Simulation summary

BaSr3Sc2O6 (No. 5)
functional: SevenNet-l3i5 (machine-learned potential)
enthalpy of formation: -2.64 eV/atom

Ti4GaC2Se (P-6m2)
functional: DFT (PBEsol)
enthalpy of formation: -1.00 eV/atom

TaW2Ag (No. 225)
functional: OFR2
enthalpy of formation: 0.64 eV/atom

Ca2HfBiO6 (R3)
functional: DFT (r2SCAN)
enthalpy of formation: -2.82 eV/atom

Sn2Pb2SSe3 (No. 156)
functional: MACE-MPA-0 (machine-learned potential)
enthalpy of formation: -0.39 eV/atom

Zn6SnS3Se4 (No. 8)
functional: DFT-LDA
remark: doubtful: it includes the strain energy of another functional's geometry
enthalpy of formation: -0.47 eV/atom

Zr2Ta2NbCo (No. 12)
functional: BLYP
remark: doubtful: it includes the strain energy of another functional's geometry
enthalpy of formation: -0.10 eV/atom

V5PtC2 (No. 71)
functional: DFT (PBEsol)
enthalpy of formation: -0.49 eV/atom

ordered In0.5Sc0.5N (No. 26)
functional: DFT-LDA
remark: doubtful: it includes the strain energy of another functional's geometry
enthalpy of formation: -1.07 eV/atom

PbCa3O4 (Pm-3m)
functional: rSCAN
enthalpy of formation: -2.61 eV/atom

Ti2Ag5 (No. 166)
functional: DFT (r2SCAN)
enthalpy of formation: 0.02 eV/atom

Nb3VSi2Sn2 (P-6m2)
functional: PET-OMat-S (machine-learned potential)
enthalpy of formation: -0.16 eV/atom